Q: What does a learned potential, on slabs that it relaxed and DFT didn't give for La$_3$O [P6$_3$/mcm]?
A: The mean surface energy of the equilibrium shape, from slabs that a learned potential relaxed and DFT didn't is 0.87 J/m², the share of the equilibrium shape on its main form of face, from slabs that a learned potential relaxed and DFT didn't is 39 %, the flatness of the equilibrium shape, from slabs that a learned potential relaxed and DFT didn't is 1, the elongation of the equilibrium shape, from slabs that a learned potential relaxed and DFT didn't is 1.15 and the sphericity of the equilibrium shape, from slabs that a learned potential relaxed and DFT didn't is 0.97.

Task: estimate the a learned potential, on slabs that it relaxed and DFT didn't result for BaLa2Ga5 [R-3m].
Answer: mean surface energy of the equilibrium shape, from slabs that a learned potential relaxed and DFT didn't 0.63 J/m², share of the equilibrium shape on its main form of face, from slabs that a learned potential relaxed and DFT didn't 62 %, flatness of the equilibrium shape, from slabs that a learned potential relaxed and DFT didn't 3.23, elongation of the equilibrium shape, from slabs that a learned potential relaxed and DFT didn't 1 and sphericity of the equilibrium shape, from slabs that a learned potential relaxed and DFT didn't 0.73

Q: What does a learned potential, on slabs that it relaxed and DFT didn't give for Ca$_4$Sb$_5$ [I4/mmm] (face: (0 0 1))?
A: The mean surface energy of the equilibrium shape, from slabs that a learned potential relaxed and DFT didn't is 0.30 J/m², the share of the equilibrium shape on its main form of face, from slabs that a learned potential relaxed and DFT didn't is 62 %, the flatness of the equilibrium shape, from slabs that a learned potential relaxed and DFT didn't is 1, the elongation of the equilibrium shape, from slabs that a learned potential relaxed and DFT didn't is 1.73, the sphericity of the equilibrium shape, from slabs that a learned potential relaxed and DFT didn't is 0.89 and the share of the equilibrium shape on {001}, from slabs that a learned potential relaxed and DFT didn't is 0.00 %.

Task: estimate the a learned potential, on slabs that it relaxed and DFT didn't result for Y4Te5 [I4/m] (face: (0 0 1)).
Answer: mean surface energy of the equilibrium shape, from slabs that a learned potential relaxed and DFT didn't 0.57 J/m², share of the equilibrium shape on its main form of face, from slabs that a learned potential relaxed and DFT didn't 59 %, flatness of the equilibrium shape, from slabs that a learned potential relaxed and DFT didn't 1.13, elongation of the equilibrium shape, from slabs that a learned potential relaxed and DFT didn't 1, sphericity of the equilibrium shape, from slabs that a learned potential relaxed and DFT didn't 0.83 and share of the equilibrium shape on {001}, from slabs that a learned potential relaxed and DFT didn't 34 %

Task: estimate the a learned potential, on slabs that it relaxed and DFT didn't result for Hg2Cd9 [P-6m2].
Answer: mean surface energy of the equilibrium shape, from slabs that a learned potential relaxed and DFT didn't 0.57 J/m², share of the equilibrium shape on its main form of face, from slabs that a learned potential relaxed and DFT didn't 53 %, flatness of the equilibrium shape, from slabs that a learned potential relaxed and DFT didn't 1.29, elongation of the equilibrium shape, from slabs that a learned potential relaxed and DFT didn't 1 and sphericity of the equilibrium shape, from slabs that a learned potential relaxed and DFT didn't 0.87

Task: estimate the a learned potential, on slabs that it relaxed and DFT didn't result for BiHf$_6$N$_2$ [P$\bar{3}$1m].
Answer: mean surface energy of the equilibrium shape, from slabs that a learned potential relaxed and DFT didn't 1.21 J/m², share of the equilibrium shape on its main form of face, from slabs that a learned potential relaxed and DFT didn't 49 %, flatness of the equilibrium shape, from slabs that a learned potential relaxed and DFT didn't 2.26, elongation of the equilibrium shape, from slabs that a learned potential relaxed and DFT didn't 1 and sphericity of the equilibrium shape, from slabs that a learned potential relaxed and DFT didn't 0.84

Task: estimate the a learned potential, on slabs that it relaxed and DFT didn't result for Cu$_2$O$_5$Y$_2$ [Pna2$_1$].
Answer: mean surface energy of the equilibrium shape, from slabs that a learned potential relaxed and DFT didn't 1.20 J/m², share of the equilibrium shape on its main form of face, from slabs that a learned potential relaxed and DFT didn't 47 %, flatness of the equilibrium shape, from slabs that a learned potential relaxed and DFT didn't 1.08, elongation of the equilibrium shape, from slabs that a learned potential relaxed and DFT didn't 1.1 and sphericity of the equilibrium shape, from slabs that a learned potential relaxed and DFT didn't 0.90

Q: What does a learned potential, on slabs that it relaxed and DFT didn't give for K$_3$O$_4$V [P2$_1$3]?
A: The mean surface energy of the equilibrium shape, from slabs that a learned potential relaxed and DFT didn't is 0.41 J/m², the share of the equilibrium shape on its main form of face, from slabs that a learned potential relaxed and DFT didn't is 81 %, the flatness of the equilibrium shape, from slabs that a learned potential relaxed and DFT didn't is 1, the elongation of the equilibrium shape, from slabs that a learned potential relaxed and DFT didn't is 1 and the sphericity of the equilibrium shape, from slabs that a learned potential relaxed and DFT didn't is 0.94.

Q: What does a learned potential, on slabs that it relaxed and DFT didn't give for BaBiO3 [P-1]?
A: The mean surface energy of the equilibrium shape, from slabs that a learned potential relaxed and DFT didn't is 0.64 J/m², the share of the equilibrium shape on its main form of face, from slabs that a learned potential relaxed and DFT didn't is 24 %, the flatness of the equilibrium shape, from slabs that a learned potential relaxed and DFT didn't is 1.33, the elongation of the equilibrium shape, from slabs that a learned potential relaxed and DFT didn't is 1.14 and the sphericity of the equilibrium shape, from slabs that a learned potential relaxed and DFT didn't is 0.91.

Q: What does a learned potential, on slabs that it relaxed and DFT didn't give for O$_3$Y$_2$ [R$\bar{3}$c]?
A: The mean surface energy of the equilibrium shape, from slabs that a learned potential relaxed and DFT didn't is 1.48 J/m², the share of the equilibrium shape on its main form of face, from slabs that a learned potential relaxed and DFT didn't is 52 %, the flatness of the equilibrium shape, from slabs that a learned potential relaxed and DFT didn't is 1, the elongation of the equilibrium shape, from slabs that a learned potential relaxed and DFT didn't is 1.03 and the sphericity of the equilibrium shape, from slabs that a learned potential relaxed and DFT didn't is 0.94.

Task: estimate the a learned potential, on slabs that it relaxed and DFT didn't result for orthorhombic CuGeO3 [Pmma].
Answer: mean surface energy of the equilibrium shape, from slabs that a learned potential relaxed and DFT didn't 0.57 J/m², share of the equilibrium shape on its main form of face, from slabs that a learned potential relaxed and DFT didn't 52 %, flatness of the equilibrium shape, from slabs that a learned potential relaxed and DFT didn't 2.58, elongation of the equilibrium shape, from slabs that a learned potential relaxed and DFT didn't 1.89 and sphericity of the equilibrium shape, from slabs that a learned potential relaxed and DFT didn't 0.68

Task: estimate the a learned potential, on slabs that it relaxed and DFT didn't result for DyLaO$_3$ [Pnma].
Answer: mean surface energy of the equilibrium shape, from slabs that a learned potential relaxed and DFT didn't 1.26 J/m², share of the equilibrium shape on its main form of face, from slabs that a learned potential relaxed and DFT didn't 53 %, flatness of the equilibrium shape, from slabs that a learned potential relaxed and DFT didn't 1.03, elongation of the equilibrium shape, from slabs that a learned potential relaxed and DFT didn't 1.01 and sphericity of the equilibrium shape, from slabs that a learned potential relaxed and DFT didn't 0.94

Task: estimate the a learned potential, on slabs that it relaxed and DFT didn't result for BaCu2CdO4 [I-42m] (face: (0 0 1)).
Answer: mean surface energy of the equilibrium shape, from slabs that a learned potential relaxed and DFT didn't 0.94 J/m², share of the equilibrium shape on its main form of face, from slabs that a learned potential relaxed and DFT didn't 50 %, flatness of the equilibrium shape, from slabs that a learned potential relaxed and DFT didn't 1.16, elongation of the equilibrium shape, from slabs that a learned potential relaxed and DFT didn't 1, sphericity of the equilibrium shape, from slabs that a learned potential relaxed and DFT didn't 0.95 and share of the equilibrium shape on {001}, from slabs that a learned potential relaxed and DFT didn't 0.00 %

Task: estimate the a learned potential, on slabs that it relaxed and DFT didn't result for Cr2B3 [Cmcm].
Answer: mean surface energy of the equilibrium shape, from slabs that a learned potential relaxed and DFT didn't 2.58 J/m², share of the equilibrium shape on its main form of face, from slabs that a learned potential relaxed and DFT didn't 66 %, flatness of the equilibrium shape, from slabs that a learned potential relaxed and DFT didn't 1.07, elongation of the equilibrium shape, from slabs that a learned potential relaxed and DFT didn't 1.1 and sphericity of the equilibrium shape, from slabs that a learned potential relaxed and DFT didn't 0.89

Q: What does a learned potential, on slabs that it relaxed and DFT didn't give for BaO [P6$_3$/mmc]?
A: The mean surface energy of the equilibrium shape, from slabs that a learned potential relaxed and DFT didn't is 0.52 J/m², the share of the equilibrium shape on its main form of face, from slabs that a learned potential relaxed and DFT didn't is 40 %, the flatness of the equilibrium shape, from slabs that a learned potential relaxed and DFT didn't is 1.16, the elongation of the equilibrium shape, from slabs that a learned potential relaxed and DFT didn't is 1 and the sphericity of the equilibrium shape, from slabs that a learned potential relaxed and DFT didn't is 0.86.

Task: estimate the a learned potential, on slabs that it relaxed and DFT didn't result for CaK$_3$Mn$_4$O$_{16}$SrY$_3$ [P2$_1$/m].
Answer: mean surface energy of the equilibrium shape, from slabs that a learned potential relaxed and DFT didn't 0.67 J/m², share of the equilibrium shape on its main form of face, from slabs that a learned potential relaxed and DFT didn't 63 %, flatness of the equilibrium shape, from slabs that a learned potential relaxed and DFT didn't 3, elongation of the equilibrium shape, from slabs that a learned potential relaxed and DFT didn't 1.01 and sphericity of the equilibrium shape, from slabs that a learned potential relaxed and DFT didn't 0.72

Task: estimate the a learned potential, on slabs that it relaxed and DFT didn't result for full-Heusler HfPd$_2$Sn.
Answer: mean surface energy of the equilibrium shape, from slabs that a learned potential relaxed and DFT didn't 1.79 J/m², share of the equilibrium shape on its main form of face, from slabs that a learned potential relaxed and DFT didn't 38 %, flatness of the equilibrium shape, from slabs that a learned potential relaxed and DFT didn't 1, elongation of the equilibrium shape, from slabs that a learned potential relaxed and DFT didn't 1 and sphericity of the equilibrium shape, from slabs that a learned potential relaxed and DFT didn't 0.97

Task: estimate the a learned potential, on slabs that it relaxed and DFT didn't result for S$_{25}$Ti$_{24}$ [C2].
Answer: mean surface energy of the equilibrium shape, from slabs that a learned potential relaxed and DFT didn't 1.27 J/m², share of the equilibrium shape on its main form of face, from slabs that a learned potential relaxed and DFT didn't 49 %, flatness of the equilibrium shape, from slabs that a learned potential relaxed and DFT didn't 2, elongation of the equilibrium shape, from slabs that a learned potential relaxed and DFT didn't 1.02 and sphericity of the equilibrium shape, from slabs that a learned potential relaxed and DFT didn't 0.82

Task: estimate the a learned potential, on slabs that it relaxed and DFT didn't result for BiHfTa$_2$ [P4/nmm].
Answer: mean surface energy of the equilibrium shape, from slabs that a learned potential relaxed and DFT didn't 0.61 J/m², share of the equilibrium shape on its main form of face, from slabs that a learned potential relaxed and DFT didn't 73 %, flatness of the equilibrium shape, from slabs that a learned potential relaxed and DFT didn't 5.3, elongation of the equilibrium shape, from slabs that a learned potential relaxed and DFT didn't 1 and sphericity of the equilibrium shape, from slabs that a learned potential relaxed and DFT didn't 0.61

Task: estimate the a learned potential, on slabs that it relaxed and DFT didn't result for BeK$_2$Se$_4$Sn [I$\bar{4}$2m].
Answer: mean surface energy of the equilibrium shape, from slabs that a learned potential relaxed and DFT didn't 0.39 J/m², share of the equilibrium shape on its main form of face, from slabs that a learned potential relaxed and DFT didn't 51 %, flatness of the equilibrium shape, from slabs that a learned potential relaxed and DFT didn't 1, elongation of the equilibrium shape, from slabs that a learned potential relaxed and DFT didn't 1.85 and sphericity of the equilibrium shape, from slabs that a learned potential relaxed and DFT didn't 0.89

Task: estimate the a learned potential, on slabs that it relaxed and DFT didn't result for As$_6$Co$_{20}$Cs [P$\bar{3}$m1].
Answer: mean surface energy of the equilibrium shape, from slabs that a learned potential relaxed and DFT didn't 1.25 J/m², share of the equilibrium shape on its main form of face, from slabs that a learned potential relaxed and DFT didn't 65 %, flatness of the equilibrium shape, from slabs that a learned potential relaxed and DFT didn't 1, elongation of the equilibrium shape, from slabs that a learned potential relaxed and DFT didn't 1.57 and sphericity of the equilibrium shape, from slabs that a learned potential relaxed and DFT didn't 0.90

Task: estimate the a learned potential, on slabs that it relaxed and DFT didn't result for AgS$_2$Sb [Pnma].
Answer: mean surface energy of the equilibrium shape, from slabs that a learned potential relaxed and DFT didn't 0.39 J/m², share of the equilibrium shape on its main form of face, from slabs that a learned potential relaxed and DFT didn't 37 %, flatness of the equilibrium shape, from slabs that a learned potential relaxed and DFT didn't 1.07, elongation of the equilibrium shape, from slabs that a learned potential relaxed and DFT didn't 1.06 and sphericity of the equilibrium shape, from slabs that a learned potential relaxed and DFT didn't 0.93

Task: estimate the a learned potential, on slabs that it relaxed and DFT didn't result for O$_7$Ru$_2$Sr$_2$ [Cmc2$_1$].
Answer: mean surface energy of the equilibrium shape, from slabs that a learned potential relaxed and DFT didn't 0.72 J/m², share of the equilibrium shape on its main form of face, from slabs that a learned potential relaxed and DFT didn't 52 %, flatness of the equilibrium shape, from slabs that a learned potential relaxed and DFT didn't 2.2, elongation of the equilibrium shape, from slabs that a learned potential relaxed and DFT didn't 1.05 and sphericity of the equilibrium shape, from slabs that a learned potential relaxed and DFT didn't 0.81

Task: estimate the a learned potential, on slabs that it relaxed and DFT didn't result for K$_2$Sb$_3$Zn$_3$ [P6$_3$/mcm] (face: (0 0 1)).
Answer: mean surface energy of the equilibrium shape, from slabs that a learned potential relaxed and DFT didn't 0.31 J/m², share of the equilibrium shape on its main form of face, from slabs that a learned potential relaxed and DFT didn't 71 %, flatness of the equilibrium shape, from slabs that a learned potential relaxed and DFT didn't 1.07, elongation of the equilibrium shape, from slabs that a learned potential relaxed and DFT didn't 1, sphericity of the equilibrium shape, from slabs that a learned potential relaxed and DFT didn't 0.94 and share of the equilibrium shape on {001}, from slabs that a learned potential relaxed and DFT didn't 11 %

Task: estimate the a learned potential, on slabs that it relaxed and DFT didn't result for Hf$_3$S$_8$Sn$_2$ [Pbam].
Answer: mean surface energy of the equilibrium shape, from slabs that a learned potential relaxed and DFT didn't 0.27 J/m², share of the equilibrium shape on its main form of face, from slabs that a learned potential relaxed and DFT didn't 55 %, flatness of the equilibrium shape, from slabs that a learned potential relaxed and DFT didn't 1.09, elongation of the equilibrium shape, from slabs that a learned potential relaxed and DFT didn't 3.5 and sphericity of the equilibrium shape, from slabs that a learned potential relaxed and DFT didn't 0.76

Task: estimate the a learned potential, on slabs that it relaxed and DFT didn't result for Be$_{10}$Se$_{11}$ [C2/m].
Answer: mean surface energy of the equilibrium shape, from slabs that a learned potential relaxed and DFT didn't 0.48 J/m², share of the equilibrium shape on its main form of face, from slabs that a learned potential relaxed and DFT didn't 58 %, flatness of the equilibrium shape, from slabs that a learned potential relaxed and DFT didn't 2.44, elongation of the equilibrium shape, from slabs that a learned potential relaxed and DFT didn't 1.4 and sphericity of the equilibrium shape, from slabs that a learned potential relaxed and DFT didn't 0.74

Q: What does a learned potential, on slabs that it relaxed and DFT didn't give for CsKMo3O10 [Pnma]?
A: The mean surface energy of the equilibrium shape, from slabs that a learned potential relaxed and DFT didn't is 0.31 J/m², the share of the equilibrium shape on its main form of face, from slabs that a learned potential relaxed and DFT didn't is 50 %, the flatness of the equilibrium shape, from slabs that a learned potential relaxed and DFT didn't is 1.09, the elongation of the equilibrium shape, from slabs that a learned potential relaxed and DFT didn't is 1.77 and the sphericity of the equilibrium shape, from slabs that a learned potential relaxed and DFT didn't is 0.88.

Task: estimate the a learned potential, on slabs that it relaxed and DFT didn't result for SbSc$_5$Se$_5$ [C2/m].
Answer: mean surface energy of the equilibrium shape, from slabs that a learned potential relaxed and DFT didn't 0.65 J/m², share of the equilibrium shape on its main form of face, from slabs that a learned potential relaxed and DFT didn't 36 %, flatness of the equilibrium shape, from slabs that a learned potential relaxed and DFT didn't 1.14, elongation of the equilibrium shape, from slabs that a learned potential relaxed and DFT didn't 1.03 and sphericity of the equilibrium shape, from slabs that a learned potential relaxed and DFT didn't 0.81

Task: estimate the a learned potential, on slabs that it relaxed and DFT didn't result for C$_{14}$Cs$_2$Ni$_3$Te$_4$ [P6/m].
Answer: mean surface energy of the equilibrium shape, from slabs that a learned potential relaxed and DFT didn't 0.37 J/m², share of the equilibrium shape on its main form of face, from slabs that a learned potential relaxed and DFT didn't 86 %, flatness of the equilibrium shape, from slabs that a learned potential relaxed and DFT didn't 12.62, elongation of the equilibrium shape, from slabs that a learned potential relaxed and DFT didn't 1 and sphericity of the equilibrium shape, from slabs that a learned potential relaxed and DFT didn't 0.39

Task: estimate the a learned potential, on slabs that it relaxed and DFT didn't result for ReTi$_2$W [Fm$\bar{3}$m] (face: (1 0 0)).
Answer: mean surface energy of the equilibrium shape, from slabs that a learned potential relaxed and DFT didn't 2.94 J/m², share of the equilibrium shape on its main form of face, from slabs that a learned potential relaxed and DFT didn't 62 %, flatness of the equilibrium shape, from slabs that a learned potential relaxed and DFT didn't 1, elongation of the equilibrium shape, from slabs that a learned potential relaxed and DFT didn't 1, sphericity of the equilibrium shape, from slabs that a learned potential relaxed and DFT didn't 0.98 and share of the equilibrium shape on {100}, from slabs that a learned potential relaxed and DFT didn't 2 %

Q: What does a learned potential, on slabs that it relaxed and DFT didn't give for N$_5$Nb$_4$ [I4/m]?
A: The mean surface energy of the equilibrium shape, from slabs that a learned potential relaxed and DFT didn't is 1.80 J/m², the share of the equilibrium shape on its main form of face, from slabs that a learned potential relaxed and DFT didn't is 57 %, the flatness of the equilibrium shape, from slabs that a learned potential relaxed and DFT didn't is 1.04, the elongation of the equilibrium shape, from slabs that a learned potential relaxed and DFT didn't is 1 and the sphericity of the equilibrium shape, from slabs that a learned potential relaxed and DFT didn't is 0.84.

Q: What does a learned potential, on slabs that it relaxed and DFT didn't give for As$_{24}$MgSi$_{20}$ [C2/m]?
A: The mean surface energy of the equilibrium shape, from slabs that a learned potential relaxed and DFT didn't is 0.40 J/m², the share of the equilibrium shape on its main form of face, from slabs that a learned potential relaxed and DFT didn't is 51 %, the flatness of the equilibrium shape, from slabs that a learned potential relaxed and DFT didn't is 2.96, the elongation of the equilibrium shape, from slabs that a learned potential relaxed and DFT didn't is 1.76 and the sphericity of the equilibrium shape, from slabs that a learned potential relaxed and DFT didn't is 0.65.